Calculated properties

According to r²SCAN, tetragonal Ag3Cd (I4/mmm) has a formation energy per atom of -0.05 eV atom⁻¹.